Within transition-state theory with Eckart tunneling on PW6B95-D3(BJ)//ωB97X-D3(BJ), the gas-phase addition MoOCl4 + BH3 → MoH(BH2O)Cl4 (remark: not checked against measurements; one step's saddle wasn't found in DFT; may be far slower at low pressure) is found to have a log₁₀ of the rate coefficient in cm³ molecule⁻¹ s⁻¹ at 100 °C in the high-pressure limit of -13.5, a log₁₀ of the rate coefficient in cm³ molecule⁻¹ s⁻¹ at 200 °C in the high-pressure limit of -13.4, a log₁₀ of the rate coefficient in cm³ molecule⁻¹ s⁻¹ at 300 °C in the high-pressure limit of -13.3 and a log₁₀ of the rate coefficient in cm³ molecule⁻¹ s⁻¹ at 400 °C in the high-pressure limit of -13.2. Within transition-state theory with Eckart tunneling on r2SCAN-D4//ωB97X-D3(BJ), the gas-phase reaction MoH2Cp2 + Si(OH)4 → MoH2(OSi(OH)3)Cp + CpH (second reactant: a molecular model of a silanol, in a model with no Si-H; surface modeled: silica) (remark: not checked against measurements; part of the path wasn't followed, so the barrier may be higher) is found to have a log₁₀ of the rate coefficient in cm³ molecule⁻¹ s⁻¹ at 100 °C in the high-pressure limit of -33.0, a log₁₀ of the rate coefficient in cm³ molecule⁻¹ s⁻¹ at 200 °C in the high-pressure limit of -29.3, a log₁₀ of the rate coefficient in cm³ molecule⁻¹ s⁻¹ at 300 °C in the high-pressure limit of -26.9 and a log₁₀ of the rate coefficient in cm³ molecule⁻¹ s⁻¹ at 400 °C in the high-pressure limit of -25.2. the gas-phase conversion of HfCl4 to Hf(SiH3)Cl3 via silylation by Si2H6 with release of SiH3Cl was studied in transition-state theory with Eckart tunneling on PBE0-D3(BJ)//ωB97X-D3(BJ) (remark: not checked against measurements), where its log₁₀ of the rate coefficient in cm³ molecule⁻¹ s⁻¹ at 100 °C in the high-pressure limit equals -34.4, its log₁₀ of the rate coefficient in cm³ molecule⁻¹ s⁻¹ at 200 °C in the high-pressure limit equals -30.1, its log₁₀ of the rate coefficient in cm³ molecule⁻¹ s⁻¹ at 300 °C in the high-pressure limit equals -27.3 and its log₁₀ of the rate coefficient in cm³ molecule⁻¹ s⁻¹ at 400 °C in the high-pressure limit equals -25.3. the gas-phase ligand exchange Ru(Me-amd)2(CO)2 + AlH3 → RuH(Me-amd)(CO)2 + AlH2(Me-amd) (Me-amd: N,N'-dimethylacetamidinate) was studied in transition-state theory with Eckart tunneling on PW6B95-D3(BJ)//ωB97X-D3(BJ) (remark: not checked against measurements; in ωB97M-V at 300 °C it's limited by collisions, so only an upper bound; one step's saddle wasn't found in DFT; overstated, as the saddle lies below the reactants), where its log₁₀ of the rate coefficient in cm³ molecule⁻¹ s⁻¹ at 100 °C in the high-pressure limit equals -9.4, its log₁₀ of the rate coefficient in cm³ molecule⁻¹ s⁻¹ at 200 °C in the high-pressure limit equals -9.3, its log₁₀ of the rate coefficient in cm³ molecule⁻¹ s⁻¹ at 300 °C in the high-pressure limit equals -9.3 and its log₁₀ of the rate coefficient in cm³ molecule⁻¹ s⁻¹ at 400 °C in the high-pressure limit equals -9.3. Within transition-state theory with Eckart tunneling on r2SCAN-D4//ωB97X-D3(BJ), the formation of W(OH)Cl4I from WOCl4 and HI via gas-phase addition (remark: not checked against measurements; may be far slower at low pressure) is found to have a log₁₀ of the rate coefficient in cm³ molecule⁻¹ s⁻¹ at 100 °C in the high-pressure limit of -24.4, a log₁₀ of the rate coefficient in cm³ molecule⁻¹ s⁻¹ at 200 °C in the high-pressure limit of -22.2, a log₁₀ of the rate coefficient in cm³ molecule⁻¹ s⁻¹ at 300 °C in the high-pressure limit of -20.6 and a log₁₀ of the rate coefficient in cm³ molecule⁻¹ s⁻¹ at 400 °C in the high-pressure limit of -19.5. the vapor-phase ligand metathesis of WBr5 with Si2H6 giving WHBr4 and SiH3SiH2Br was studied in transition-state theory with Eckart tunneling on PW6B95-D3(BJ)//ωB97X-D3(BJ) (remark: not checked against measurements; strong spin-orbit coupling is left out), where its log₁₀ of the rate coefficient in cm³ molecule⁻¹ s⁻¹ at 100 °C in the high-pressure limit equals -20.7, its log₁₀ of the rate coefficient in cm³ molecule⁻¹ s⁻¹ at 200 °C in the high-pressure limit equals -19.5, its log₁₀ of the rate coefficient in cm³ molecule⁻¹ s⁻¹ at 300 °C in the high-pressure limit equals -18.7 and its log₁₀ of the rate coefficient in cm³ molecule⁻¹ s⁻¹ at 400 °C in the high-pressure limit equals -18.2. Within transition-state theory with Eckart tunneling on ωB97M-V//ωB97X-D3(BJ), the gas-phase ligand exchange GeCl4 + Al(N(CH3)2)3 → GeCl3N(CH3)2 + Al(N(CH3)2)2Cl (remark: not checked against measurements; overstated, as the saddle lies below the reactants) is found to have a log₁₀ of the rate coefficient in cm³ molecule⁻¹ s⁻¹ at 100 °C in the high-pressure limit of -14.5, a log₁₀ of the rate coefficient in cm³ molecule⁻¹ s⁻¹ at 200 °C in the high-pressure limit of -14.7, a log₁₀ of the rate coefficient in cm³ molecule⁻¹ s⁻¹ at 300 °C in the high-pressure limit of -14.7 and a log₁₀ of the rate coefficient in cm³ molecule⁻¹ s⁻¹ at 400 °C in the high-pressure limit of -14.8. Within transition-state theory with Eckart tunneling on r2SCAN-D4//ωB97X-D3(BJ), the gas-phase protolysis SiCl4 + H2O2 → SiCl3OOH + HCl (remark: the same calculation in ωB97M-V missed its lab check on rates) is found to have a log₁₀ of the rate coefficient in cm³ molecule⁻¹ s⁻¹ at 100 °C in the high-pressure limit of -25.8, a log₁₀ of the rate coefficient in cm³ molecule⁻¹ s⁻¹ at 200 °C in the high-pressure limit of -23.3, a log₁₀ of the rate coefficient in cm³ molecule⁻¹ s⁻¹ at 300 °C in the high-pressure limit of -21.6 and a log₁₀ of the rate coefficient in cm³ molecule⁻¹ s⁻¹ at 400 °C in the high-pressure limit of -20.3. the gas-phase conversion of HfCl4 to Hf(SiH3)Cl3 via silylation by SiH4 with release of HCl was studied in transition-state theory with Eckart tunneling on ωB97M-V//ωB97X-D3(BJ) (remark: not checked against measurements), where its log₁₀ of the rate coefficient in cm³ molecule⁻¹ s⁻¹ at 100 °C in the high-pressure limit equals -41.2, its log₁₀ of the rate coefficient in cm³ molecule⁻¹ s⁻¹ at 200 °C in the high-pressure limit equals -35.0, its log₁₀ of the rate coefficient in cm³ molecule⁻¹ s⁻¹ at 300 °C in the high-pressure limit equals -31.0 and its log₁₀ of the rate coefficient in cm³ molecule⁻¹ s⁻¹ at 400 °C in the high-pressure limit equals -28.1. Within transition-state theory with Eckart tunneling on r2SCAN-D4//ωB97X-D3(BJ), the gas-phase silylation NbCl5 + SiHCl3 → Nb(SiCl3)Cl4 + HCl (remark: not checked against measurements) is found to have a log₁₀ of the rate coefficient in cm³ molecule⁻¹ s⁻¹ at 100 °C in the high-pressure limit of -32.7, a log₁₀ of the rate coefficient in cm³ molecule⁻¹ s⁻¹ at 200 °C in the high-pressure limit of -29.0, a log₁₀ of the rate coefficient in cm³ molecule⁻¹ s⁻¹ at 300 °C in the high-pressure limit of -26.5 and a log₁₀ of the rate coefficient in cm³ molecule⁻¹ s⁻¹ at 400 °C in the high-pressure limit of -24.8. Within transition-state theory with Eckart tunneling on PBE0-D3(BJ)//ωB97X-D3(BJ), the gas-phase reaction Ru(C2H5)Cp(CO) + SiH3NHSiH3 → RuH(N(SiH3)2)(C2H5)Cp(CO) (second reactant: a molecular model of an imide bridge; surface modeled: silicon nitride) (remark: not checked against measurements) is found to have a log₁₀ of the rate coefficient in cm³ molecule⁻¹ s⁻¹ at 100 °C in the high-pressure limit of -25.2, a log₁₀ of the rate coefficient in cm³ molecule⁻¹ s⁻¹ at 200 °C in the high-pressure limit of -23.3, a log₁₀ of the rate coefficient in cm³ molecule⁻¹ s⁻¹ at 300 °C in the high-pressure limit of -22.0 and a log₁₀ of the rate coefficient in cm³ molecule⁻¹ s⁻¹ at 400 °C in the high-pressure limit of -21.1. Within transition-state theory with Eckart tunneling on PW6B95-D3(BJ)//ωB97X-D3(BJ), the protonolysis reaction SiCl(CH3)3(g) + N2H4(g) → Si(CH3)3(NHNH2)(g) + HCl(g) (remark: the same calculation in ωB97M-V missed its lab check on rates) is found to have a log₁₀ of the rate coefficient in cm³ molecule⁻¹ s⁻¹ at 100 °C in the high-pressure limit of -25.1, a log₁₀ of the rate coefficient in cm³ molecule⁻¹ s⁻¹ at 200 °C in the high-pressure limit of -22.9, a log₁₀ of the rate coefficient in cm³ molecule⁻¹ s⁻¹ at 300 °C in the high-pressure limit of -21.5 and a log₁₀ of the rate coefficient in cm³ molecule⁻¹ s⁻¹ at 400 °C in the high-pressure limit of -20.4. the gas-phase silylation SiH2I2 + SiH4 → SiH3SiH2I + HI was studied in transition-state theory with Eckart tunneling on r2SCAN-D4//ωB97X-D3(BJ) (remark: not checked against measurements), where its log₁₀ of the rate coefficient in cm³ molecule⁻¹ s⁻¹ at 100 °C in the high-pressure limit equals -37.8, its log₁₀ of the rate coefficient in cm³ molecule⁻¹ s⁻¹ at 200 °C in the high-pressure limit equals -32.5, its log₁₀ of the rate coefficient in cm³ molecule⁻¹ s⁻¹ at 300 °C in the high-pressure limit equals -28.9 and its log₁₀ of the rate coefficient in cm³ molecule⁻¹ s⁻¹ at 400 °C in the high-pressure limit equals -26.4. Within transition-state theory with Eckart tunneling on r2SCAN-D4//ωB97X-D3(BJ), the vapor-phase ligand metathesis of MoOF4 with SiH2Cl2 giving MoOClF3 and SiH2ClF (remark: not checked against measurements) is found to have a log₁₀ of the rate coefficient in cm³ molecule⁻¹ s⁻¹ at 100 °C in the high-pressure limit of -22.2, a log₁₀ of the rate coefficient in cm³ molecule⁻¹ s⁻¹ at 200 °C in the high-pressure limit of -20.5, a log₁₀ of the rate coefficient in cm³ molecule⁻¹ s⁻¹ at 300 °C in the high-pressure limit of -19.4 and a log₁₀ of the rate coefficient in cm³ molecule⁻¹ s⁻¹ at 400 °C in the high-pressure limit of -18.6. Within transition-state theory with Eckart tunneling on PW6B95-D3(BJ)//ωB97X-D3(BJ), the gas-phase oxidative addition Rh(acac)(cod) + HCl → RhH(acac)(cod)Cl (acac: acetylacetonate, cod: 1,5-cyclooctadiene) (remark: the same calculation in ωB97M-V missed its lab check on rates; may be far slower at low pressure) is found to have a log₁₀ of the rate coefficient in cm³ molecule⁻¹ s⁻¹ at 100 °C in the high-pressure limit of -22.2, a log₁₀ of the rate coefficient in cm³ molecule⁻¹ s⁻¹ at 200 °C in the high-pressure limit of -20.3, a log₁₀ of the rate coefficient in cm³ molecule⁻¹ s⁻¹ at 300 °C in the high-pressure limit of -19.1 and a log₁₀ of the rate coefficient in cm³ molecule⁻¹ s⁻¹ at 400 °C in the high-pressure limit of -18.2. Within transition-state theory with Eckart tunneling on PW6B95-D3(BJ)//ωB97X-D3(BJ), the gas-phase protolysis Mo(CH2CHCH2)Cp(CO)2 + CH3OH → Mo(CH3O)Cp(CO)2 + CH3CHCH2 (remark: the same calculation in ωB97M-V missed its lab check on rates; part of the path wasn't followed, so the barrier may be higher) is found to have a log₁₀ of the rate coefficient in cm³ molecule⁻¹ s⁻¹ at 100 °C in the high-pressure limit of -27.7, a log₁₀ of the rate coefficient in cm³ molecule⁻¹ s⁻¹ at 200 °C in the high-pressure limit of -24.9, a log₁₀ of the rate coefficient in cm³ molecule⁻¹ s⁻¹ at 300 °C in the high-pressure limit of -23.1 and a log₁₀ of the rate coefficient in cm³ molecule⁻¹ s⁻¹ at 400 °C in the high-pressure limit of -21.8. Within transition-state theory with Eckart tunneling on PBE0-D3(BJ)//ωB97X-D3(BJ), the gas-phase conversion of SiH2Cl2 to SiH3SiH2Cl via silylation by SiH4 with release of HCl (remark: not checked against measurements) is found to have a log₁₀ of the rate coefficient in cm³ molecule⁻¹ s⁻¹ at 100 °C in the high-pressure limit of -41.8, a log₁₀ of the rate coefficient in cm³ molecule⁻¹ s⁻¹ at 200 °C in the high-pressure limit of -35.6, a log₁₀ of the rate coefficient in cm³ molecule⁻¹ s⁻¹ at 300 °C in the high-pressure limit of -31.5 and a log₁₀ of the rate coefficient in cm³ molecule⁻¹ s⁻¹ at 400 °C in the high-pressure limit of -28.6. Within transition-state theory with Eckart tunneling on CCSD(T)//ωB97X-D3(BJ), the vapor-phase ligand metathesis of WOCl4 with SiH2Cl2 giving WH(O)Cl3 and SiHCl3 (remark: not checked against measurements; its basis overbinds saddles with such heavy atoms, so the barrier is probably too low) is found to have a log₁₀ of the rate coefficient in cm³ molecule⁻¹ s⁻¹ at 100 °C in the high-pressure limit of -25.9, a log₁₀ of the rate coefficient in cm³ molecule⁻¹ s⁻¹ at 200 °C in the high-pressure limit of -23.7, a log₁₀ of the rate coefficient in cm³ molecule⁻¹ s⁻¹ at 300 °C in the high-pressure limit of -22.2 and a log₁₀ of the rate coefficient in cm³ molecule⁻¹ s⁻¹ at 400 °C in the high-pressure limit of -21.1. the gas-phase silylation Rh(C2H4)2(acac) + SiH4 → Rh(C2H4)2(SiH3) + Hacac (Hacac: acetylacetone (enol), acac: acetylacetonate) was studied in transition-state theory with Eckart tunneling on PW6B95-D3(BJ)//ωB97X-D3(BJ) (remark: not checked against measurements), where its log₁₀ of the rate coefficient in cm³ molecule⁻¹ s⁻¹ at 100 °C in the high-pressure limit equals -26.7, its log₁₀ of the rate coefficient in cm³ molecule⁻¹ s⁻¹ at 200 °C in the high-pressure limit equals -23.6, its log₁₀ of the rate coefficient in cm³ molecule⁻¹ s⁻¹ at 300 °C in the high-pressure limit equals -21.5 and its log₁₀ of the rate coefficient in cm³ molecule⁻¹ s⁻¹ at 400 °C in the high-pressure limit equals -20.0. Within transition-state theory with Eckart tunneling on PW6B95-D3(BJ)//ωB97X-D3(BJ), the gas-phase silylation Zn(C2H5)2 + SiH2Cl2 → Zn(SiHCl2)(C2H5) + C2H6 (remark: not checked against measurements) is found to have a log₁₀ of the rate coefficient in cm³ molecule⁻¹ s⁻¹ at 100 °C in the high-pressure limit of -34.0, a log₁₀ of the rate coefficient in cm³ molecule⁻¹ s⁻¹ at 200 °C in the high-pressure limit of -30.1, a log₁₀ of the rate coefficient in cm³ molecule⁻¹ s⁻¹ at 300 °C in the high-pressure limit of -27.5 and a log₁₀ of the rate coefficient in cm³ molecule⁻¹ s⁻¹ at 400 °C in the high-pressure limit of -25.6. the abstraction Zn(CH3)2(g) + CH3(g) → Zn(CH2)(CH3)(g) + CH4(g) was studied in transition-state theory with Eckart tunneling on CCSD(T)//ωB97X-D3(BJ) (remark: this method's rates of abstraction were about tenfold off measurements; its basis overbinds saddles with such heavy atoms, so the barrier is probably too low), where its log₁₀ of the rate coefficient in cm³ molecule⁻¹ s⁻¹ at 100 °C in the high-pressure limit equals -18.8, its log₁₀ of the rate coefficient in cm³ molecule⁻¹ s⁻¹ at 200 °C in the high-pressure limit equals -17.6, its log₁₀ of the rate coefficient in cm³ molecule⁻¹ s⁻¹ at 300 °C in the high-pressure limit equals -16.7 and its log₁₀ of the rate coefficient in cm³ molecule⁻¹ s⁻¹ at 400 °C in the high-pressure limit equals -16.0. Within transition-state theory with Eckart tunneling on PBE0-D3(BJ)//ωB97X-D3(BJ), the gas-phase ligand exchange Rh(acac)3 + BH3 → RhH(acac)2 + BH2OC(CH3)(CHC(CH3)(O)) (acac: acetylacetonate) (remark: not checked against measurements; overstated, as the saddle lies below the reactants) is found to have a log₁₀ of the rate coefficient in cm³ molecule⁻¹ s⁻¹ at 100 °C in the high-pressure limit of -14.0, a log₁₀ of the rate coefficient in cm³ molecule⁻¹ s⁻¹ at 200 °C in the high-pressure limit of -13.8, a log₁₀ of the rate coefficient in cm³ molecule⁻¹ s⁻¹ at 300 °C in the high-pressure limit of -13.7 and a log₁₀ of the rate coefficient in cm³ molecule⁻¹ s⁻¹ at 400 °C in the high-pressure limit of -13.6. Within transition-state theory with Eckart tunneling on PW6B95-D3(BJ)//ωB97X-D3(BJ), the gas-phase insertion RhCl(PF3)2 + SiH2 → Rh(SiH2Cl)(PF3)2 (remark: the same calculation in ωB97M-V missed its lab check on rates; in ωB97M-V at 300 °C it's limited by collisions, so only an upper bound; overstated, as the saddle lies below the reactants; may be far slower at low pressure) is found to have a log₁₀ of the rate coefficient in cm³ molecule⁻¹ s⁻¹ at 100 °C in the high-pressure limit of -9.4, a log₁₀ of the rate coefficient in cm³ molecule⁻¹ s⁻¹ at 200 °C in the high-pressure limit of -9.3, a log₁₀ of the rate coefficient in cm³ molecule⁻¹ s⁻¹ at 300 °C in the high-pressure limit of -9.3 and a log₁₀ of the rate coefficient in cm³ molecule⁻¹ s⁻¹ at 400 °C in the high-pressure limit of -9.2. Within transition-state theory with Eckart tunneling on r2SCAN-D4//ωB97X-D3(BJ) (ωB97X-V for some structures), the gas-phase silylation Ni(acac)2 + SiH4 → Ni(SiH3)(acac) + Hacac (Hacac: acetylacetone (enol), acac: acetylacetonate) (remark: not checked against measurements; a ground state's spin is unsure) is found to have a log₁₀ of the rate coefficient in cm³ molecule⁻¹ s⁻¹ at 100 °C in the high-pressure limit of -29.3, a log₁₀ of the rate coefficient in cm³ molecule⁻¹ s⁻¹ at 200 °C in the high-pressure limit of -25.9, a log₁₀ of the rate coefficient in cm³ molecule⁻¹ s⁻¹ at 300 °C in the high-pressure limit of -23.6 and a log₁₀ of the rate coefficient in cm³ molecule⁻¹ s⁻¹ at 400 °C in the high-pressure limit of -21.9.